{"compound": "hexagonal WSbBr", "space_group": "P-6m2, hexagonal", "method": "rev-vdW-DF2", "mean atomic volume [A^3/atom]": 22.2}